Relaxed structures from a DFT study of these cases:
- an N vacancy with added F near the interface of Si2N2O on Si(001)
- an N vacancy near the interface of Si2N2O on Si(001)

They can include metastable forms and reference structures, such as a clean host or a free molecule. Learned potentials proposed many of the starting structures, and made any amorphous part.

A periodic cell (FH8N49O25Si161), relaxed in HSE06:
244
Lattice="11.5491 0 0 0 11.5491 0 -0.0578 0.2343 28.0609" pbc="T T T"
O 7.35 7.54 0.105
N 11.333 0.22 0.164
N 3.513 3.317 0.39
Si 9.51 3.902 0.733
Si 6.546 11.482 0.661
Si 1.387 0.317 0.891
Si 5.898 7.626 0.893
Si 1.349 7.731 0.923
Si 9.705 0.088 0.969
Si 5.109 3.68 0.955
Si 10.47 7.792 1.017
Si 2.086 4.003 1.16
Si 1.89 9.787 2.032
Si 5.822 1.788 2.123
Si 9.625 5.851 2.098
Si 5.956 9.649 2.1
Si 9.533 2.045 2.249
Si 5.602 5.695 2.204
Si 9.754 9.672 2.252
Si 1.674 2.063 2.418
Si 1.921 5.958 2.383
Si 3.89 9.748 3.372
Si 3.809 1.895 3.488
Si 7.65 5.791 3.462
Si 7.635 1.972 3.598
Si 11.473 5.752 3.608
Si 7.782 9.611 3.567
Si 0.091 9.733 3.612
Si 11.36 2.021 3.745
Si 3.832 5.913 3.695
Si 3.834 3.862 4.868
Si 7.674 3.916 4.907
Si 7.68 7.692 4.904
Si 11.529 7.749 4.906
Si 3.86 7.886 4.904
Si 3.822 11.576 4.887
Si 7.699 11.565 4.914
Si 11.509 0.056 5.013
Si 11.471 3.924 5.055
Si 1.92 0.054 6.295
Si 1.927 3.876 6.267
Si 5.741 3.917 6.251
Si 9.539 3.915 6.347
Si 9.602 7.734 6.283
Si 1.918 7.769 6.257
Si 5.761 7.785 6.281
Si 5.753 11.591 6.252
Si 9.576 11.575 6.336
Si 1.916 1.979 7.648
Si 5.757 1.988 7.609
Si 1.933 5.814 7.599
Si 5.727 5.832 7.624
Si 1.889 9.675 7.643
Si 5.75 9.697 7.646
Si 9.574 1.972 7.67
Si 9.582 5.833 7.681
Si 9.57 9.649 7.675
Si 3.84 2.004 8.987
Si 7.65 1.979 9.019
Si 11.524 1.981 8.993
Si 0.006 5.792 8.971
Si 3.815 5.807 9
Si 7.642 5.834 9.01
Si 3.818 9.687 9.001
Si 7.643 9.682 9.029
Si 11.523 9.662 9.007
Si 3.823 0.094 10.34
Si -0.001 7.705 10.323
Si 3.811 7.738 10.327
Si 11.52 11.611 10.344
Si -0.014 3.891 10.38
Si 3.808 3.896 10.396
Si 7.656 3.906 10.38
Si 7.631 7.75 10.366
Si 7.639 11.609 10.382
Si 9.608 7.715 11.639
Si 1.902 0.125 11.696
Si 9.597 3.899 11.734
Si 1.91 7.739 11.7
Si 5.697 7.715 11.712
Si 5.707 11.625 11.745
Si 9.592 11.587 11.69
Si 1.885 3.895 11.793
Si 5.734 3.889 11.753
Si 9.647 9.623 12.979
Si 1.899 9.722 12.962
Si 5.655 9.652 13.015
Si 9.583 1.941 13.065
Si 5.722 5.805 13.111
Si 1.908 5.854 13.124
Si 9.576 5.854 13.065
Si 1.871 1.971 13.196
Si 5.732 1.991 13.157
Si 7.657 9.537 14.188
Si 0.032 9.773 14.342
Si 11.491 5.99 14.417
Si 3.726 9.666 14.399
Si 7.704 1.92 14.474
Si 11.423 1.977 14.518
Si 3.832 5.78 14.528
Si 7.657 5.78 14.45
Si 3.824 1.979 14.569
Si 7.661 11.364 15.573
Si 11.401 4.036 15.683
Si 7.607 7.761 15.714
Si 7.744 3.868 15.847
Si 3.756 7.76 15.802
Si 0.064 7.97 15.789
Si 3.85 11.528 15.841
Si 11.404 11.557 15.885
Si 3.778 3.892 16.011
Si 9.567 8.238 16.884
Si 5.854 10.711 16.889
Si 1.653 4.244 17.106
Si 5.675 8.188 17.055
Si 1.854 11.476 17.144
Si 5.851 3.647 17.217
Si 9.649 4.382 17.221
Si 9.368 11.138 17.156
Si 1.901 7.459 17.276
F 1.964 9.904 17.59
N 1.446 5.813 17.742
O 9.289 1.015 18.001
N 9.134 9.604 18.035
H 9.974 3.347 18.22
N 6.076 2.2 18.266
O 1.335 3.301 18.407
Si 9.673 6.538 18.379
O 5.362 7.3 18.434
N 6.281 4.696 18.591
Si 6.162 0.509 18.73
N 1.936 0.674 18.67
N 8.214 7.178 19.048
N 2.015 7.782 19.008
Si 1.015 6.327 19.344
Si 5.52 6.002 19.411
Si 8.857 1.497 19.478
Si 1.716 2.189 19.485
Si 6.629 3.283 19.498
Si 8.335 8.861 19.457
N 10.927 6.838 19.579
N 4.875 11.226 19.613
Si 3.32 0.336 19.752
N 7.511 0.51 19.868
H 7.876 6.712 19.884
N 3.365 2.076 20.009
N 8.23 3.047 19.967
N 4.115 5.194 19.986
O 6.875 9.434 19.952
Si 1.891 9.034 20.201
O 0.291 9.363 20.164
O 10.144 1.239 20.429
Si 4.106 3.471 20.666
N 1.372 5.412 20.723
Si 10.863 8.177 20.701
N 2.587 10.594 20.665
O 5.698 3.168 20.835
O 6.295 6.48 20.824
Si 5.558 10.044 20.769
N 9.296 8.754 20.903
N 0.811 2.561 20.97
Si 3.008 5.582 21.219
N 4.81 8.626 21.484
Si 7.527 0.349 21.579
Si 10.845 2.127 21.6
Si 8.42 3.278 21.685
O 10.025 3.538 21.8
Si 1.351 3.991 21.776
N 3.06 3.984 21.875
Si 3.155 8.287 21.985
N 6.059 11.176 22.003
H 7.66 4.428 22.15
Si 5.972 7.461 22.109
O -0.02 7.934 22.176
Si 2.512 10.852 22.347
N 8.76 10.982 22.295
Si 8.759 9.297 22.437
N 8.068 1.77 22.481
N 3.07 6.665 22.528
O 3.654 0.364 22.642
N 7.258 8.462 22.734
O 1.146 11.455 22.909
Si 5.163 0.415 23.205
N 10.775 1.441 23.199
N 2.795 9.42 23.209
Si 9.172 0.715 23.385
N 5.205 2.12 23.422
N 0.81 4.321 23.419
H 6.077 2.618 23.528
N 5.411 6.41 23.468
H 6.888 8.802 23.621
Si 11.13 8.041 23.748
Si 0.837 1.151 23.897
O 7.957 6.047 23.911
N 9.82 9.162 23.861
N 2.203 2.209 23.97
Si 3.797 6.024 23.991
N 10.513 6.513 24.053
Si 3.872 2.664 24.317
Si 11.305 5.098 24.432
N 3.501 4.377 24.462
Si 6.53 5.985 24.641
Si 1.889 3.768 24.703
N 0.911 8.208 24.84
Si 2.183 9.432 24.791
N 5.381 11.398 24.793
Si 9.197 5.919 24.896
N 8.551 11.564 24.882
N 9.881 4.337 25.044
H 5.209 10.443 25.071
H 1.624 10.702 25.134
Si 9.264 10.039 25.241
O 6.543 4.495 25.276
N 3.243 6.852 25.408
O 0.568 0.799 25.457
N 0.756 5.476 25.835
O 6.438 7.151 25.782
Si 1.542 6.969 25.858
O 3.397 9.367 25.929
N 4.135 2.106 25.979
Si 5.418 0.996 26.061
N 6.878 1.956 26.135
O 8.159 9.163 26.064
O 10.461 10.501 26.248
N 9.791 1.731 26.338
O 8.881 6.634 26.317
Si 8.263 0.967 26.356
N 1.656 3.236 26.358
Si 10.99 0.491 26.539
Si 9.771 3.419 26.468
Si 6.888 3.616 26.622
Si 7.709 7.719 26.616
Si 3.533 7.949 26.713
Si 2.952 2.43 27.163
Si 0.818 4.406 27.273
N 8.384 3.866 27.387
N 1.966 7.606 27.412
O 5.458 11.671 27.445
O 5.805 4.201 27.623
N 10.8 3.99 27.704
H 10.019 8.164 27.664
O 2.418 1.006 27.801
O 4.692 7.968 27.794
N 8.145 0.27 27.991

A periodic cell (FH8N49O25Si161, charge -1, net moment 1 μB), relaxed in HSE06:
244
Lattice="11.5491 0 0 0 11.5491 0 -0.0578 0.2343 28.0609" pbc="T T T"
O 7.349 7.493 0.098
N 11.326 0.226 0.17
N 3.51 3.326 0.38
Si 9.505 3.907 0.741
Si 6.547 11.498 0.683
Si 1.379 0.331 0.897
Si 5.106 3.694 0.946
Si 5.888 7.636 0.865
Si 1.362 7.766 0.915
Si 9.704 0.1 0.985
Si 10.477 7.803 1.012
Si 2.086 4.017 1.157
Si 1.892 9.807 2.04
Si 5.822 1.809 2.127
Si 9.626 5.865 2.096
Si 5.962 9.65 2.097
Si 5.588 5.714 2.192
Si 9.531 2.056 2.261
Si 9.757 9.677 2.256
Si 1.674 2.079 2.419
Si 1.925 5.98 2.369
Si 3.894 9.758 3.372
Si 3.808 1.911 3.489
Si 7.644 5.811 3.454
Si 7.632 1.987 3.606
Si 11.479 5.77 3.602
Si 7.784 9.616 3.57
Si 0.094 9.745 3.615
Si 3.827 5.929 3.693
Si 11.364 2.038 3.75
Si 3.832 3.878 4.867
Si 7.673 3.937 4.905
Si 7.681 7.703 4.912
Si 11.536 7.763 4.91
Si 3.861 7.9 4.908
Si 3.824 11.587 4.883
Si 7.698 11.574 4.915
Si 11.515 0.068 5.012
Si 11.479 3.944 5.053
Si 5.74 3.933 6.248
Si 5.75 11.599 6.249
Si 1.925 0.064 6.297
Si 1.93 3.891 6.273
Si 9.545 3.934 6.341
Si 9.609 7.747 6.286
Si 1.922 7.783 6.267
Si 5.76 7.8 6.288
Si 9.583 11.584 6.33
Si 1.921 1.989 7.649
Si 5.752 1.996 7.596
Si 1.938 5.827 7.609
Si 5.726 5.844 7.626
Si 9.586 1.984 7.655
Si 9.592 5.845 7.682
Si 1.895 9.69 7.655
Si 5.752 9.714 7.655
Si 9.58 9.665 7.678
Si 3.844 2.015 8.99
Si 7.654 1.983 8.982
Si 11.529 1.994 8.995
Si 0.012 5.801 8.981
Si 3.819 5.816 9.012
Si 7.646 5.846 9
Si 3.823 9.702 9.019
Si 7.653 9.702 9.029
Si 11.528 9.679 9.021
Si 7.655 3.898 10.338
Si 0.006 7.716 10.333
Si 3.819 7.747 10.34
Si 3.83 0.114 10.359
Si 7.655 0.091 10.375
Si -0.005 3.897 10.391
Si 3.809 3.9 10.407
Si 7.64 7.764 10.354
Si -0.019 11.632 10.359
Si 9.606 7.713 11.635
Si 5.733 0.11 11.746
Si 1.909 0.159 11.722
Si 5.758 3.887 11.726
Si 9.575 3.889 11.697
Si 1.916 7.735 11.713
Si 5.72 7.718 11.708
Si 9.597 11.625 11.701
Si 1.891 3.905 11.818
Si 9.557 5.822 13.024
Si 9.64 9.639 12.955
Si 1.914 9.734 12.955
Si 5.683 9.673 12.991
Si 9.612 1.982 13.09
Si 5.739 5.788 13.08
Si 5.74 2.023 13.172
Si 1.918 5.861 13.159
Si 1.878 1.991 13.256
Si 7.668 9.539 14.198
Si 0.022 9.802 14.299
Si 7.66 5.773 14.434
Si 11.457 5.953 14.39
Si 3.764 9.696 14.369
Si 7.721 1.95 14.486
Si 3.87 5.798 14.523
Si 3.846 2.01 14.63
Si 11.431 2.026 14.604
Si 7.669 11.378 15.571
Si 7.588 7.741 15.718
Si 3.801 7.799 15.735
Si 11.495 7.957 15.661
Si 11.506 4.108 15.807
Si 7.785 3.896 15.879
Si 3.876 11.517 15.855
Si 11.402 11.535 15.887
Si 3.781 3.959 16.06
Si 1.814 6.923 16.564
Si 1.867 0.521 16.941
Si 9.54 8.229 16.893
Si 5.87 10.688 16.892
Si 5.657 8.179 17.06
Si 5.864 3.649 17.21
Si 9.368 11.126 17.155
Si 9.704 4.412 17.275
Si 1.75 4.492 17.266
O 9.291 0.995 18.02
N 9.094 9.598 18.039
N 1.642 6.058 18.098
F 2.096 9.543 18.231
N 6.077 2.187 18.271
H 9.991 3.361 18.27
Si 9.765 6.58 18.437
O 5.336 7.264 18.434
O 1.437 3.439 18.523
N 6.282 4.68 18.615
Si 6.159 0.494 18.723
N 1.912 0.716 18.661
N 8.269 7.164 19.093
Si 5.497 5.972 19.418
Si 8.85 1.465 19.492
Si 1.728 2.233 19.515
Si 6.634 3.262 19.499
Si 8.305 8.86 19.46
N 11.02 7.017 19.636
N 4.852 11.212 19.6
Si 3.312 0.354 19.704
Si 1.11 6.505 19.676
Si 1.694 9.45 19.763
N 7.496 0.486 19.883
H 7.913 6.686 19.913
O 6.825 9.399 19.94
O 0.105 9.61 19.947
N 3.378 2.05 20.041
N 8.235 3.02 19.972
N 4.112 5.137 20.028
N 2.122 7.891 20.346
O 10.123 1.197 20.462
N 2.531 10.647 20.643
Si 4.13 3.424 20.695
Si 10.853 8.38 20.687
Si 5.517 10.021 20.747
N 1.334 5.318 20.848
O 6.269 6.473 20.829
O 5.723 3.131 20.856
N 9.249 8.818 20.92
N 0.812 2.496 21.02
Si 2.998 5.48 21.263
N 4.737 8.599 21.444
Si 7.49 0.343 21.592
Si 10.831 2.089 21.619
Si 8.416 3.266 21.683
O 10.023 3.507 21.812
Si 1.353 3.912 21.842
Si 3.09 8.128 21.816
N 3.072 3.893 21.915
N 6.021 11.145 21.994
H 7.672 4.433 22.134
Si 5.916 7.451 22.1
O -0.035 8.201 22.17
Si 2.432 10.79 22.315
N 8.706 10.984 22.346
N 8.033 1.771 22.496
N 3.073 6.591 22.536
Si 8.697 9.299 22.464
N 7.186 8.47 22.732
O 3.616 11.717 22.803
O 1.081 11.441 22.86
N 2.584 9.256 22.991
Si 5.148 0.326 23.243
N 10.744 1.427 23.232
Si 9.132 0.721 23.412
N 5.174 2.037 23.407
H 6.045 2.546 23.409
N 0.81 4.27 23.483
N 5.391 6.393 23.476
H 6.812 8.803 23.619
Si 11.099 8.076 23.734
Si 0.81 1.102 23.9
O 7.953 6.058 23.874
N 9.74 9.134 23.905
N 2.197 2.141 23.982
Si 3.784 5.979 24.003
N 10.536 6.503 23.958
Si 3.872 2.611 24.312
N 3.503 4.322 24.47
Si 11.321 5.112 24.459
Si 6.535 5.981 24.623
Si 2.188 9.351 24.646
Si 1.898 3.69 24.704
Si 9.21 5.947 24.837
N 0.877 8.208 24.841
N 5.438 11.362 24.838
N 8.528 11.578 24.913
N 9.878 4.366 25.045
H 1.752 10.682 24.951
H 5.219 10.425 25.147
O 6.562 4.493 25.263
Si 9.214 10.044 25.272
N 3.207 6.797 25.417
O 0.567 0.723 25.461
O 3.449 9.306 25.741
O 6.442 7.137 25.771
N 0.677 5.537 25.904
Si 1.512 6.989 25.883
N 4.126 2.077 25.981
Si 5.427 0.989 26.08
O 8.095 9.198 26.107
N 6.871 1.967 26.155
N 9.795 1.746 26.335
O 8.911 6.691 26.25
O 10.418 10.497 26.276
Si 8.261 0.987 26.377
N 1.639 3.246 26.362
Si 10.976 0.482 26.546
Si 9.766 3.439 26.468
Si 6.886 3.63 26.621
Si 7.704 7.72 26.606
Si 3.544 7.957 26.656
Si 2.946 2.434 27.163
Si 0.802 4.422 27.282
N 8.379 3.884 27.389
N 1.983 7.686 27.395
O 5.452 11.68 27.474
O 5.793 4.222 27.608
N 10.794 3.981 27.717
O 4.708 8.025 27.737
H 10.016 8.171 27.661
O 2.406 1.015 27.8
N 8.144 0.294 28.01

A periodic cell (FH8N49O25Si161, charge -1, net moment 1 μB), relaxed in HSE06:
244
Lattice="11.5491 0 0 0 11.5491 0 -0.0578 0.2343 28.0609" pbc="T T T"
O 7.367 7.503 0.096
N 11.327 0.225 0.162
N 3.511 3.332 0.379
Si 9.505 3.904 0.725
Si 6.551 11.497 0.674
Si 1.377 0.337 0.893
Si 5.109 3.696 0.94
Si 5.902 7.639 0.856
Si 1.367 7.771 0.905
Si 9.707 0.101 0.977
Si 10.48 7.809 1.012
Si 2.084 4.022 1.149
Si 1.889 9.813 2.041
Si 5.819 1.809 2.124
Si 9.625 5.866 2.088
Si 5.963 9.653 2.094
Si 5.591 5.719 2.187
Si 9.528 2.06 2.256
Si 9.757 9.684 2.257
Si 1.668 2.087 2.416
Si 1.922 5.985 2.366
Si 3.893 9.766 3.372
Si 3.803 1.918 3.489
Si 7.644 5.818 3.452
Si 7.628 1.993 3.603
Si 11.473 5.779 3.602
Si 7.782 9.626 3.571
Si 0.089 9.757 3.621
Si 3.827 5.936 3.688
Si 11.357 2.049 3.75
Si 3.818 0.048 4.888
Si 3.825 3.887 4.867
Si 7.665 3.944 4.905
Si 7.675 7.711 4.912
Si 11.526 7.773 4.913
Si 3.855 7.908 4.907
Si 7.691 11.584 4.918
Si 11.503 0.082 5.02
Si 11.468 3.954 5.057
Si 1.916 0.077 6.301
Si 5.744 0.064 6.258
Si 9.568 0.052 6.343
Si 1.921 3.903 6.274
Si 5.731 3.944 6.252
Si 9.532 3.945 6.348
Si 1.914 7.795 6.267
Si 5.753 7.813 6.29
Si 9.597 7.76 6.292
Si 5.742 2.013 7.61
Si 1.924 5.841 7.61
Si 5.713 5.858 7.629
Si 1.907 2.004 7.656
Si 9.561 2.002 7.676
Si 9.574 5.859 7.689
Si 1.882 9.703 7.657
Si 5.742 9.726 7.662
Si 9.562 9.678 7.688
Si 3.83 2.03 8.999
Si 7.63 2.009 9.021
Si 11.512 2.009 9.002
Si -0.003 5.818 8.983
Si 3.804 5.834 9.014
Si 7.628 5.865 9.011
Si 3.81 9.719 9.023
Si 7.636 9.719 9.05
Si 11.514 9.694 9.024
Si -0.013 7.732 10.337
Si 3.801 7.765 10.344
Si 3.814 0.129 10.367
Si 7.629 0.105 10.406
Si 11.509 0.096 10.365
Si 3.792 3.92 10.411
Si 7.629 3.937 10.378
Si 11.523 3.916 10.394
Si 7.614 7.776 10.374
Si 9.589 7.737 11.647
Si 1.89 0.17 11.725
Si 9.567 3.919 11.724
Si 5.687 7.745 11.732
Si 1.897 7.764 11.717
Si 9.582 11.642 11.718
Si 5.699 0.122 11.779
Si 1.871 3.914 11.816
Si 5.717 3.928 11.767
Si 5.638 9.685 13.038
Si 9.608 9.656 12.974
Si 1.886 9.754 12.971
Si 9.6 2.003 13.106
Si 5.689 5.836 13.138
Si 1.895 5.875 13.141
Si 9.539 5.859 13.056
Si 5.72 2.047 13.19
Si 1.863 2.007 13.252
Si 7.638 9.549 14.221
Si -0.006 9.8 14.314
Si 11.452 5.979 14.397
Si 3.707 9.691 14.419
Si 7.706 1.958 14.496
Si 7.634 5.793 14.463
Si 3.817 2.031 14.633
Si 11.432 2.045 14.61
Si 3.804 5.839 14.573
Si 7.638 11.392 15.589
Si 7.544 7.755 15.746
Si -0.033 7.962 15.7
Si 11.495 4.134 15.817
Si 3.609 7.816 15.85
Si 7.778 3.9 15.885
Si 3.853 11.546 15.859
Si 11.379 11.55 15.882
Si 3.771 3.965 16.084
Si 9.523 8.218 16.892
Si 5.838 10.703 16.912
Si 1.837 0.501 16.955
Si 5.578 8.171 17.066
Si 5.869 3.653 17.232
Si 9.352 11.14 17.154
Si 9.693 4.43 17.292
Si 1.731 4.48 17.321
Si 1.682 7.704 17.3
O 9.288 1.003 18.023
N 1.592 6.06 18.04
N 9.09 9.606 18.012
N 6.084 2.191 18.272
H 9.994 3.352 18.253
F 2.922 9.888 18.322
O 5.316 7.249 18.442
O 1.423 3.429 18.544
Si 9.768 6.585 18.467
N 6.299 4.681 18.619
N 1.867 0.709 18.657
Si 6.148 0.501 18.755
N 8.274 7.183 19.107
Si 5.483 5.953 19.424
Si 1.847 9.238 19.427
Si 8.853 1.465 19.502
Si 1.725 2.202 19.531
Si 6.643 3.26 19.51
Si 8.331 8.882 19.457
N 4.879 11.236 19.649
Si 3.276 0.256 19.695
Si 1.115 6.45 19.679
N 11.024 6.972 19.66
O 0.247 9.531 19.773
N 7.501 0.492 19.894
H 7.894 6.711 19.92
O 6.851 9.403 19.946
N 3.369 1.994 20.03
N 8.246 3.024 19.978
N 4.102 5.094 20.002
N 2.213 7.772 20.319
O 10.13 1.192 20.46
Si 10.944 8.423 20.619
N 2.514 10.517 20.581
Si 4.121 3.373 20.683
N 1.335 5.271 20.849
O 6.264 6.441 20.826
Si 5.532 10.016 20.759
O 5.721 3.109 20.853
N 9.338 8.892 20.868
N 0.82 2.47 21.031
Si 3.003 5.464 21.249
N 4.767 8.583 21.447
Si 7.495 0.338 21.606
Si 10.838 2.074 21.626
Si 8.428 3.263 21.692
O 10.035 3.496 21.819
Si 1.371 3.88 21.85
Si 3.111 8.106 21.799
N 3.085 3.868 21.909
N 6.046 11.117 22.019
H 7.682 4.43 22.139
Si 5.941 7.439 22.094
O 0.01 8.237 22.13
Si 2.408 10.73 22.231
N 8.724 10.986 22.341
Si 8.749 9.301 22.424
N 8.042 1.77 22.504
N 3.096 6.562 22.532
N 7.25 8.437 22.688
O 3.602 11.678 22.714
O 1.085 11.405 22.838
N 2.603 9.227 22.977
Si 5.111 0.292 23.223
N 10.759 1.41 23.235
Si 9.145 0.716 23.412
N 5.169 2.003 23.396
H 6.051 2.492 23.383
N 0.825 4.248 23.486
N 5.412 6.393 23.482
H 6.908 8.749 23.597
Si 11.136 8.078 23.693
Si 0.831 1.063 23.885
O 7.969 6.052 23.88
N 10.562 6.503 23.928
N 9.773 9.133 23.881
N 2.214 2.113 23.979
Si 3.8 5.964 23.999
Si 3.886 2.597 24.306
Si 11.342 5.111 24.449
N 3.515 4.304 24.464
Si 6.55 5.965 24.625
Si 2.216 9.346 24.622
Si 1.912 3.663 24.694
Si 9.239 5.957 24.825
N 0.897 8.206 24.824
N 5.387 11.344 24.83
H 1.793 10.679 24.937
N 8.534 11.565 24.907
N 9.895 4.371 25.037
H 5.176 10.408 25.147
O 6.565 4.472 25.252
Si 9.231 10.031 25.251
N 3.22 6.776 25.421
O 0.58 0.704 25.453
O 3.47 9.288 25.728
O 6.463 7.107 25.788
N 0.674 5.547 25.906
Si 1.522 6.991 25.873
N 4.136 2.078 25.984
Si 5.422 0.972 26.068
N 6.872 1.948 26.146
O 8.108 9.184 26.081
O 8.945 6.696 26.244
N 9.801 1.74 26.323
O 10.422 10.488 26.271
Si 8.268 0.975 26.366
N 1.644 3.245 26.357
Si 10.982 0.474 26.533
Si 9.775 3.436 26.452
Si 6.888 3.612 26.609
Si 7.726 7.712 26.601
Si 3.557 7.945 26.648
Si 2.953 2.437 27.159
Si 0.804 4.425 27.269
N 8.384 3.875 27.374
N 1.992 7.69 27.39
O 5.458 11.667 27.467
O 5.804 4.209 27.606
N 10.798 3.974 27.71
O 4.718 8.02 27.735
H 10.014 8.189 27.664
O 2.411 1.022 27.806
N 8.149 0.291 28.006

A periodic cell (FH8N49O25Si161, charge -2), relaxed in HSE06:
244
Lattice="11.5491 0 0 0 11.5491 0 -0.0578 0.2343 28.0609" pbc="T T T"
O 7.345 7.498 0.096
N 11.326 0.225 0.166
N 3.51 3.327 0.379
Si 9.505 3.905 0.744
Si 6.545 11.5 0.681
Si 1.378 0.332 0.894
Si 5.105 3.695 0.948
Si 5.884 7.64 0.862
Si 1.364 7.769 0.914
Si 9.704 0.099 0.982
Si 10.478 7.802 1.012
Si 2.086 4.016 1.158
Si 1.893 9.809 2.039
Si 5.823 1.808 2.129
Si 9.627 5.864 2.098
Si 5.96 9.652 2.097
Si 5.587 5.716 2.191
Si 9.532 2.053 2.263
Si 9.757 9.677 2.255
Si 1.674 2.078 2.418
Si 1.926 5.981 2.368
Si 3.894 9.757 3.373
Si 3.808 1.908 3.491
Si 7.644 5.81 3.454
Si 7.633 1.983 3.608
Si 11.481 5.768 3.603
Si 7.784 9.614 3.569
Si 0.094 9.744 3.615
Si 3.827 5.928 3.695
Si 11.365 2.034 3.752
Si 3.833 3.876 4.869
Si 7.674 3.934 4.907
Si 7.682 7.701 4.914
Si -0.011 7.76 4.911
Si 3.862 7.898 4.91
Si 3.824 11.584 4.887
Si 7.699 11.569 4.918
Si 11.516 0.064 5.015
Si 11.481 3.941 5.054
Si 1.925 0.059 6.302
Si 1.931 3.886 6.277
Si 5.74 3.928 6.251
Si 9.547 3.929 6.342
Si 9.612 7.742 6.287
Si 1.924 7.78 6.271
Si 5.76 7.796 6.291
Si 5.75 11.593 6.254
Si 9.584 11.579 6.334
Si 5.752 1.992 7.6
Si 1.94 5.823 7.613
Si 5.725 5.84 7.627
Si 1.921 1.985 7.655
Si 9.588 1.978 7.659
Si 9.596 5.841 7.683
Si 1.896 9.685 7.661
Si 5.752 9.707 7.661
Si 9.583 9.658 7.681
Si -0.019 1.988 9.002
Si 3.845 2.009 8.997
Si 7.655 1.976 8.985
Si 0.014 5.795 8.987
Si 3.82 5.81 9.018
Si 7.648 5.839 8.996
Si -0.019 9.673 9.029
Si 3.824 9.697 9.028
Si 7.656 9.692 9.032
Si 7.659 3.894 10.336
Si 0.009 7.709 10.341
Si 3.821 7.74 10.349
Si 3.83 0.109 10.368
Si -0.002 3.891 10.399
Si 3.811 3.894 10.415
Si 7.643 7.751 10.356
Si -0.017 11.626 10.369
Si 7.656 11.63 10.374
Si 9.606 7.699 11.64
Si 5.738 0.105 11.748
Si 1.911 0.154 11.737
Si 5.767 3.88 11.727
Si 9.574 3.878 11.699
Si 1.918 7.728 11.725
Si 5.724 7.709 11.716
Si 9.595 11.619 11.704
Si 1.893 3.893 11.832
Si 9.567 5.807 13.034
Si 9.64 9.629 12.952
Si 1.912 9.726 12.969
Si 5.679 9.668 12.994
Si 9.629 1.976 13.095
Si 5.733 5.777 13.089
Si 5.738 2.018 13.171
Si 1.921 5.852 13.171
Si 1.882 1.983 13.281
Si 7.669 9.539 14.196
Si 0.011 9.806 14.304
Si 7.661 5.766 14.432
Si 11.467 5.935 14.414
Si 3.769 9.706 14.38
Si 7.728 1.943 14.473
Si 3.864 5.789 14.544
Si 3.85 1.987 14.649
Si 11.44 1.989 14.634
Si 7.689 11.378 15.572
Si 7.583 7.738 15.712
Si 3.799 7.802 15.733
Si 11.492 7.953 15.652
Si -0.028 4.075 15.822
Si 7.783 3.886 15.874
Si 3.842 11.51 15.882
Si 11.464 11.506 15.92
Si 3.762 3.928 16.069
Si 1.812 6.91 16.54
Si 1.884 0.858 16.885
Si 9.537 8.231 16.881
Si 5.87 10.695 16.861
Si 5.655 8.186 17.054
Si 9.403 11.124 17.139
Si 5.857 3.646 17.204
Si 9.706 4.407 17.269
Si 1.752 4.464 17.288
O 9.303 0.991 18.019
N 9.097 9.597 18.034
N 1.644 6.056 18.084
F 2.097 9.553 18.222
N 6.074 2.186 18.272
H 9.976 3.365 18.279
Si 9.762 6.581 18.422
O 5.34 7.268 18.433
O 1.438 3.48 18.598
N 6.28 4.679 18.612
Si 6.159 0.487 18.703
N 1.901 0.742 18.666
N 8.27 7.164 19.093
Si 5.498 5.974 19.41
Si 8.305 8.863 19.447
Si 8.852 1.463 19.484
Si 1.734 2.235 19.541
Si 6.63 3.262 19.495
N 11.021 7.023 19.623
N 4.848 11.213 19.584
Si 3.301 0.36 19.674
Si 1.111 6.509 19.657
Si 1.696 9.462 19.745
N 7.496 0.485 19.877
H 7.922 6.688 19.917
O 6.826 9.399 19.942
N 8.232 3.017 19.971
N 4.112 5.143 20.028
O 0.108 9.619 19.953
N 3.385 2.047 20.073
N 2.121 7.899 20.335
O 10.118 1.204 20.47
N 2.54 10.649 20.637
Si 4.131 3.43 20.7
Si 10.855 8.382 20.676
Si 5.51 10.028 20.729
O 6.266 6.474 20.828
O 5.727 3.146 20.861
N 1.328 5.338 20.852
N 9.251 8.822 20.914
N 0.812 2.504 21.048
Si 2.995 5.492 21.256
N 4.734 8.607 21.441
Si 7.484 0.345 21.582
Si 10.827 2.098 21.625
Si 8.408 3.266 21.677
O 10.013 3.513 21.822
Si 1.35 3.93 21.842
Si 3.084 8.136 21.802
N 3.069 3.909 21.918
N 6.013 11.149 21.986
H 7.665 4.433 22.132
Si 5.913 7.458 22.091
O -0.04 8.194 22.165
Si 2.429 10.795 22.304
N 8.697 10.986 22.345
N 8.024 1.772 22.495
N 3.073 6.602 22.532
Si 8.695 9.301 22.452
N 7.186 8.47 22.728
O 3.609 11.707 22.833
O 1.079 11.448 22.853
N 2.571 9.259 22.981
Si 5.147 0.325 23.239
N 10.736 1.43 23.237
Si 9.124 0.724 23.407
N 5.172 2.036 23.406
H 6.039 2.551 23.376
N 0.813 4.285 23.491
N 5.388 6.398 23.474
H 6.805 8.818 23.607
Si 11.097 8.077 23.727
Si 0.806 1.107 23.894
O 7.951 6.059 23.875
N 9.739 9.137 23.899
N 2.196 2.146 23.982
Si 3.781 5.984 23.995
N 10.532 6.506 23.965
Si 3.871 2.614 24.306
N 3.506 4.326 24.471
Si 11.321 5.119 24.469
Si 6.531 5.986 24.62
Si 2.183 9.354 24.634
Si 1.901 3.693 24.699
Si 9.207 5.948 24.839
N 0.874 8.209 24.837
N 5.449 11.364 24.837
N 8.527 11.58 24.913
H 1.742 10.68 24.95
N 9.877 4.368 25.051
H 5.216 10.431 25.147
O 6.561 4.5 25.267
Si 9.214 10.046 25.265
N 3.203 6.797 25.416
O 0.568 0.729 25.458
O 3.448 9.308 25.728
O 6.439 7.143 25.769
N 0.664 5.551 25.921
Si 1.509 6.996 25.883
N 4.126 2.08 25.977
Si 5.428 0.993 26.075
O 8.099 9.2 26.108
N 6.872 1.971 26.155
N 9.794 1.747 26.337
O 8.905 6.69 26.253
O 10.419 10.499 26.271
Si 8.26 0.988 26.375
N 1.64 3.257 26.36
Si 10.975 0.484 26.542
Si 9.766 3.44 26.471
Si 6.887 3.633 26.621
Si 7.701 7.724 26.603
Si 3.542 7.962 26.648
Si 2.946 2.438 27.159
Si 0.801 4.426 27.285
N 8.379 3.885 27.393
N 1.984 7.697 27.393
O 5.45 11.687 27.472
O 5.794 4.222 27.611
N 10.795 3.976 27.722
O 4.706 8.033 27.731
H 10.017 8.167 27.661
O 2.402 1.02 27.796
N 8.143 0.294 28.008
